Computed values

Crystal & Space group & Case & Method & Remark & Specific surface energy [J/m²] \\
\hline
Ba2AgSbO6 & I4/m & (100) surface, 8.4 Å film & MS0 & doubtful: it includes the strain energy of another functional's geometry & 0.98 \\
Zn6S5Se & C2 & (100) surface, 11.5 Å film & PET-OMat-S (machine-learned potential) & - & 0.41 \\
CsRbTlBi (010) surface & #44 & 9.4 Å thick & r2SCAN+SOC & doubtful: it includes the strain energy of another functional's geometry & 0.25 \\
Sr$_2$AgZn (010) surface & #38 & 6.8 Å thick & DFT (r2SCAN) & - & 0.60 \\
GaAl$_2$P$_3$ (10$\bar{1}$0) surface & #157 & 11.6 Å thick & DFT (PBEsol) & - & 0.84 \\
Rh$_3$In (100) surface & #139 & 3.9 Å thick & HISS & doubtful: it includes the strain energy of another functional's geometry & 2.05 \\
Ti2Se & C2/m & (100) surface, 13.7 Å film & DFT (PBEsol) & - & 1.06 \\
PdAu2Sn4 & C2/m & (110) surface, 3.9 Å film & r2SCAN+D3(BJ)-ATM & doubtful: it includes the strain energy of another functional's geometry & 0.84 \\
GaB3N3P & P3m1 & (11-20) surface, 7.2 Å film & hybrid DFT (HSE06) & - & -0.09 \\
rock-salt SnTe & Fm-3m & (11-20) surface, 17.8 Å film & vdW-DF2 & doubtful: it includes the strain energy of another functional's geometry & 0.20 \\
Ni$_2$AuAgSn$_4$ (010) surface & #12 & 6.1 Å thick & DFT (r2SCAN) & - & 0.99 \\
Ni$_5$Al (10$\bar{1}$0) surface & #189 & 3.7 Å thick & DFT (LDA) & doubtful: it includes the strain energy of another functional's geometry & 3.36 \\
Ca$_2$RhZn$_3$ (10$\bar{1}$0) surface & #194 & 13.8 Å thick & BEEF-vdW & doubtful: it includes the strain energy of another functional's geometry & 0.71 \\
CdHgO2 & R-3m & (11-20) surface, 3.5 Å film & DFT (r2SCAN) & - & 0.46 \\
Mn$_3$Co (110) surface & #225 & 7.9 Å thick & DFT (r2SCAN) & - & 1.80 \\
rutile RuO$_2$ (100) surface & - & 8.9 Å thick & DFT (PBEsol) & - & 1.65 \\
Ag$_2$O$_3$ (110) surface & #43 & 16.2 Å thick & DFT (LDA) & doubtful: it includes the strain energy of another functional's geometry & 1.66 \\
LaGaAl3 & I4mm & (100) surface, 10.6 Å film & hybrid DFT (HSE06) & doubtful: it includes the strain energy of another functional's geometry & 0.95 \\
Hf2ZrTaSi2 & Fmm2 & (110) surface, 8.9 Å film & DFT (r2SCAN) & - & 2.42 \\
La$_2$Rh$_2$In$_3$ (100) surface & #12 & 14.1 Å thick & DFT (PBEsol) & - & 1.07 \\
BeGeAs2 & I-42d & (110) surface, 15.3 Å film & DFT (LDA) & doubtful: it includes the strain energy of another functional's geometry & 1.05 \\
Au$_3$Bi$_5$Sb (10$\bar{1}$0) surface & #157 & 5.9 Å thick & vdW-DF-cx & doubtful: it includes the strain energy of another functional's geometry & 0.70 \\
BaSiSe$_3$ (001) surface & #12 & 16.0 Å thick & hybrid DFT (HSE06) & - & 0.11 \\
BaSi$_2$ (001) surface & #212 & 11.7 Å thick & DFT (r2SCAN) & - & 0.79 \\
ScRh$_3$ (311) surface & #221 & 4.7 Å thick & DFT (r2SCAN) & - & 2.33 \\
In2Ga3As3Sb2 & Cm & (010) surface, 4.2 Å film & DFT (PBEsol) & - & 0.44 \\
MoAl4 & I4/m & (100) surface, 9.8 Å film & PET-OMat-S (machine-learned potential) & - & 1.78 \\
CdSnGe2O6 & C2/c & (001) surface, 10.5 Å film & DFT (LDA) & doubtful: it includes the strain energy of another functional's geometry & 0.71 \\
ScTi$_4$In$_5$ (101) surface & #123 & 11.9 Å thick & optPBE-vdW & doubtful: it includes the strain energy of another functional's geometry & 1.41 \\
CsRbCd$_2$P$_2$ (11$\bar{2}$0) surface & #164 & 6.6 Å thick & DFT (PBEsol) & - & 0.47 \\
VO$_2$ (100) surface & #2 & 9.2 Å thick & DFT (r2SCAN) & - & 0.68 \\
Rh$_2$AgSn$_4$ (10$\bar{1}$1) surface & #166 & 3.6 Å thick & hybrid DFT (HSE06) & doubtful: it includes the strain energy of another functional's geometry & 0.86 \\